Calculated properties

Formula & Symmetry & System & Theory & Theoretical band gap [eV] & experimental value \\
\hline
Ba3Sr2Ti5O15 & C2/m & on the r2SCAN structure & G0W0@HSE06 & 3.59 & Ba0.6Sr0.4TiO3 (alloy, Pm-3m): optical gap 3.1 eV (ceramic, UV-vis absorption) \\
Na2RhO3 & C2/m & - & HSE06 & 0.98 & - \\
Rb$_2$KF$_6$ (rubidium potassium fluoride) & Amm2, #38 & - & r²SCAN & 2.54 & - \\
CaCu$_3$Rh$_4$O$_{12}$ (calcium copper rhodium oxide) & Im-3, #204 & - & HSE06 & 0.20 & - \\
laurite (ruthenium disulphide) & - & - & GW (G0W0@r2SCAN) & 1.21 & band gap 1.4 eV \\
Ca$_3$Cu$_2$Zn$_2$As$_4$ (calcium copper zinc arsenide) & P-3m1, #164 & - & GW (G0W0@HSE06) & 0.94 & - \\
half-Heusler HfRhSb & F-43m & - & GW (G0W0@r2SCAN) & 1.39 & - \\
Cs$_3$Sr$_2$NpSe$_6$ (cesium strontium neptunium selenide) & C2/m, #12 & - & HSE06 & 1.48 & - \\
Ba2LaPtO6 & Fm-3m & - & HSE06 & 0.49 & - \\
Bi8Te6.75Se2.25 & R-3m & random alloy & HSE06 & 0.00 & - \\
Cd$_2$OS & Cm, #8 & - & GW (G0W0@r2SCAN) & 1.38 & - \\
Lu$_6$RuO$_{12}$ (lutetium ruthenium oxide) & R-3, #148 & - & HSE06 & 0.48 & - \\
La$_3$MnN$_5$ (lanthanum manganese nitride) & I4/mcm, #140 & - & HSE06 & 0.63 & - \\
Ba$_6$Sn$_2$P (barium tin phosphide) & P2$_1$/c, #14 & - & r²SCAN & 0.61 & - \\
Rb$_3$NaV$_2$Cl$_9$ (rubidium sodium vanadium chloride) & C2/m, #12 & - & HSE06 & 0.54 & - \\
CeTa$_2$VO$_8$ (cerium tantalum vanadium oxide) & C2/m, #12 & - & HSE06 & 1.41 & - \\